Calculated properties

We ran PBEsol+D3 on the (001) surface of KCuS in Pnma (6.2 Å film) and found that its ionization potential (IP) is 3.0 eV.
When a (100)-oriented surface of tetragonal Cs2TlVSe4 in I-42m, no. 121 (t_film = 12.7 Å) is calculated with DFT (LDA), the ionization potential (IP) is 5.2 eV.
When a (100)-oriented surface of orthorhombic silver indium disulfide (t_film = 14.0 Å) is calculated with DFT-HSE06, the ionization potential (IP) is 6.3 eV.
When a (11-20)-oriented surface of rhombohedral KTaO3 (potassium metatantalate) in R-3, no. 148 (t_film = 10.9 Å) is calculated with vdW-DF-C09, the ionization potential (IP) is 6.2 eV.
We ran vdW-DF3-opt2 on the (11-20) surface of BaTlSb in P63mc (9.7 Å film) and found that its ionization potential (IP) is 3.7 eV.
We ran HISS on the (001) surface of InP in P42/mnm (18.7 Å film) and found that its ionization potential (IP) is 5.8 eV. When InP (phase not stated) is measured, the ionisation energy is 5.69 eV (photothreshold).
We ran r²SCAN+D3(BJ) on a sheet of BiSbSe2Te in R3m (1 layer) and found that its ionization potential (IP) is 5.8 eV.
We ran DFT-HSE06 on a (10-11)-oriented surface of trigonal Ce2N2Se in P-3m1, no. 164 (t_film = 15.1 Å) and found that its ionization potential (IP) is 2.9 eV.
We ran DFT-PBEsol on a (10-10)-oriented film of Be3N2 (triberyllium dinitride) (~7 Å thick) and found that its ionization potential (IP) is 5.1 eV.
When a (110)-oriented surface of tetragonal AgAlO2 (silver aluminium oxide) in I-42d, no. 122 (t_film = 8.7 Å) is calculated with DFT-r2SCAN, the ionization potential (IP) is 6.1 eV.
We ran DFT-HSE06 on a (100)-oriented surface of orthorhombic Al2BP3 in Imm2, no. 44 (t_film = 3.6 Å) and found that its ionization potential (IP) is 6.3 eV.
When a (001)-oriented film of ZrO2 (zirconium(IV) oxide) (roughly 8 Å in thickness, outermost O sites occupied by S) is calculated with DFT-PBEsol, the ionization potential (IP) is 6.7 eV.
We ran r²SCAN+rVV10 on a (001)-oriented surface of monoclinic GeO2 (germanium(IV) oxide) in C2/m, no. 12 (t_film = 6.0 Å) and found that its ionization potential (IP) is 8.7 eV.
We ran r²SCAN+D3(BJ)-ATM on a (100)-oriented surface of tetragonal AlBAs2 in P-4m2, no. 115 (t_film = 9.1 Å) and found that its ionization potential (IP) is 4.8 eV.
We ran DFT (LDA) on a (11-20)-oriented surface of trigonal Rb2LiRhH6 in P-3m1, no. 164 (t_film = 11.8 Å) and found that its ionization potential (IP) is 4.4 eV.
We ran HISS on a (11-20)-oriented surface of trigonal CaMg2PBi in P3m1, no. 156 (t_film = 8.9 Å) and found that its ionization potential (IP) is 4.7 eV.